magnesium titanium aluminum carbide (MgTi4AlC2) (P-6m2, No. 187)
functional: SOGGA
mean atomic volume: 14.3 Å³ per atom

palmierite-type Nb2Ba3O8, -3% (10-10) biaxial strain
functional: PBEsol
energy relative to the unstrained structure: 14.94 meV/atom
half-trace of the in-plane stress tensor (compression negative): -4.770 GPa

CCl2F2 (Fdd2), at 6 GPa
functional: LDA
remark: doubtful: it relaxed to a cell whose proportions differ from the given one's by over 8%
lowest zone-center optical phonon frequency (negative if imaginary): -40.27 cm-1

MoMgSrBaO6 (F-43m, No. 216), pressure: 5 GPa
functional: r2SCAN
mean atomic volume: 12.4 Å³ per atom

ZnCdSn2P3As (P1), +2% biaxial strain in the (001) plane, other dimensions held
functional: HSE06
mean nearest-neighbour distance: 2.507 Å
shortest Cd–neighbor distance in the first coordination shell: 2.596 Å
d_max from Cd to its first coordination shell: 2.675 Å

RbSnInBr4Cl2 (C2)
functional: PBEsol
average high-frequency dielectric constant: 3.417
mean long-wavelength refractive index: 1.849

hafnium telluride (Hf3Te2) (I4/mmm, No. 139), +4.5% uniaxial strain parallel to [100]
functional: HSE06+D3(BJ)
computed energy band gap: 0.00 eV

Fe5Ga (Cmmm)
functional: r2SCAN
heat of formation: -0.07 eV atom⁻¹